DFT results

compound & system & method & remark & result \\
\hline
amorphous phase of In-Ga-Zn-O with 1:3:6 cation stoichiometry & 84 O atoms, defect-free, quenched sample 8 & DFT (r2SCAN) & such values missed their lab check; a learned potential made the glass & average absolute nuclear quadrupole coupling constant C_Q of ¹⁷O across all sites 3.74 MHz; ⟨abs(C_Q)⟩ of ¹⁷O over the 47 sites with 3 metal–O bonds each 4.71 MHz; ⟨abs(C_Q)⟩ of ¹⁷O over the 37 sites with 4 metal–O bonds each 2.51 MHz \\
amorphous GaZnO_x (Ga/Zn = 2/1) & defect-free & HSE06 on r2SCAN geometries & such values missed their lab check; a learned potential made the glass & average absolute oxygen-17 quadrupole coupling constant C_Q (mean of 8 quenched samples) 4.92 MHz; ¹⁷O ⟨abs(C_Q)⟩ (min over 8 quenched cells) 4.78 MHz; average magnitude of the ¹⁷O quadrupole coupling constant C_Q, highest of 8 melt-quenched structures 5.05 MHz; 1σ of the mean absolute ¹⁷O C_Q over 8 quenched samples 0.09 MHz; mean size of the quadrupole coupling C_Q of ⁶⁷Zn, mean over 8 quenched samples 24.1 MHz; mean size of the quadrupole coupling C_Q of ⁶⁷Zn, lowest of 8 quenched samples 20.1 MHz \\
amorphous InGaO_x (In/Ga = 1/1) & 108 O atoms, defect-free, quenched sample 5 & HSE06 on r2SCAN geometries & such values missed their lab check; a learned potential made the glass & average absolute nuclear quadrupole coupling constant C_Q of ¹⁷O across all sites 4.57 MHz; ⟨abs(C_Q)⟩ of ¹⁷O over the 80 sites with 3 metal–O bonds each 5.15 MHz; ⟨abs(C_Q)⟩ of ¹⁷O over the 27 sites with 4 metal–O bonds each 2.96 MHz \\
amorphous Ga-Zn oxide (Ga:Zn = 1:2) & 84 O atoms, defect-free, quenched sample 7 & HSE06 on r2SCAN geometries & such values missed their lab check; a learned potential made the glass & average absolute nuclear quadrupole coupling constant C_Q of ¹⁷O across all sites 4.01 MHz; ⟨abs(C_Q)⟩ of ¹⁷O over the 48 sites with 3 metal–O bonds each 4.82 MHz; ⟨abs(C_Q)⟩ of ¹⁷O over the 36 sites with 4 metal–O bonds each 2.93 MHz \\
amorphous In-Zn oxide (In:Zn = 2:1) & 96 O atoms, defect-free, quenched sample 7 & DFT (r2SCAN) & such values missed their lab check; a learned potential made the glass & average absolute nuclear quadrupole coupling constant C_Q of ¹⁷O across all sites 2.75 MHz; ⟨abs(C_Q)⟩ of ¹⁷O over the 20 sites with 3 metal–O bonds each 4.07 MHz; ⟨abs(C_Q)⟩ of ¹⁷O over the 76 sites with 4 metal–O bonds each 2.40 MHz \\